Formula; Symmetry; System; Method; Remark; Result
SbGaSe2Te; R3m; -; PET-OMAD-S+D3(BJ) (machine-learned potential); -; average volume per atom 26.4 A^3/atom
AgCuCdSnSe2S2; No. 5; m/n superlattice, m = 1, n = 1; DFT (r2SCAN); -; average volume per atom 24.4 A^3/atom
Sc3B; R-3m; -; RPA@r2SCAN; doubtful: it includes the strain energy of another functional's geometry; formation energy 0.04 eV/atom
Hf2Zr2C3S; Cmmm; 1 + 1 superlattice; DFT (PBEsol); -; formation energy -1.11 eV/atom
ZnPbBi2; P4/mmm; -; DFT (r2SCAN); -; DOS near E_F (about ±0.4 eV) 0.507 states/eV per atom
WCr5; No. 65; -; DFT (PBEsol); -; average volume per atom 12.0 A^3/atom
Ba4Sr6PdPt; Pmmn; 2 + 2 superlattice; DFT (r2SCAN); -; mean interatomic distance between platinum and its 6 nearest neighbouring atoms 3.017 Å
ordered InSb0.5As0.5; No. 123; m/n superlattice, m = 1, n = 1; DFT (r2SCAN); -; "mass per unit volume 6.875 g/cm^3; mean NN distance 2.946 Å; lattice parameter along the a axis 4.181 Å; c-axis length 5.891 Å; mean interatomic distance between arsenic and its 6 nearest neighbouring atoms 2.953 Å; mean interatomic distance between antimony and its 6 nearest neighbouring atoms 2.953 Å"